{"formula": "alpha-quartz SiO2", "case": "Zr atom occupying a Si lattice site paired with the O vacancy, charge -1, spin 1/2, about C1 symmetry, nucleus: O with 1 Si at 1.58 Å and 1 Zr at 2.01 Å, 2.01 Å from the atom with the most spin", "xc": "r2SCAN on HSE06 geometries", "remark": "in a test radical the isotropic part was over 25% off the all-electron value", "¹⁷O A_iso [MHz]": -6.53, "anisotropic ¹⁷O hyperfine coupling constant b (A∥ = a + 2b) [MHz]": -4.68}
{"formula": "m-HfO2", "case": "H at an interstitial site, charge 0, spin 1/2, about C1 symmetry, nucleus: O with 3 Hf at 2.05 to 2.14 Å and 1 H at 2.18 Å, 2.18 Å from the atom with the most spin", "xc": "PBEsol on HSE06 geometries", "remark": "this charge is never the stable one", "¹⁷O A_iso [MHz]": -15.1, "anisotropic ¹⁷O hyperfine coupling constant b (A∥ = a + 2b) [MHz]": -4.55, "CQ(¹⁷O) [MHz]": -0.51, "spin-up minus spin-down electron count in the atom's Voronoi cell [electrons]": 0.028}